First-principles data

## sapphire (alumina), rhodium at an interstitial site (Rh_i), charge +2, spin 1/2, about Ci symmetry, nucleus: Rh with 6 O at 2.01 to 2.16 Å and 2 Al at 2.27 to 2.28 Å, part of the defect and with the most spin
hybrid DFT (HSE06) results
remark: transition-metal guests' couplings missed their lab check; the orbital term is left out, and may be large
¹⁰³Rh isotropic hyperfine coupling constant A_iso: 42.9 MHz
anisotropic ¹⁰³Rh hyperfine constant b (A∥ = a + 2b): -25.0 MHz

## tetragonal strontium titanate, substitutional rhodium impurity at the titanium site (Rh_Ti), charge +1, spin 1, about C1 symmetry, nucleus: Rh with 6 O at 1.86 to 1.99 Å, part of the defect and with the most spin
hybrid DFT (HSE06) results
remark: transition-metal guests' couplings missed their lab check; some of the distortion may be the host's own; the orbital term is left out, and may be large
¹⁰³Rh isotropic hyperfine coupling constant A_iso: 36.9 MHz
anisotropic ¹⁰³Rh hyperfine constant b (A∥ = a + 2b): -10.7 MHz